DFT results

* gas-phase ligand exchange Ta((CH3)3CN)(N(CH3)2)3 + Si2H6 → TaH((CH3)3CN)(N(CH3)2)2 + CH3N(CH3)SiH2SiH3: ωB97M-V//ωB97X-D3(BJ) (remark: not checked against measurements) Gibbs energy of reaction at 200 °C and 1 bar 26.2 kJ/mol, Gibbs energy of reaction at 300 °C and 1 bar 21.7 kJ/mol, Gibbs energy of reaction at 400 °C and 1 bar 17.3 kJ/mol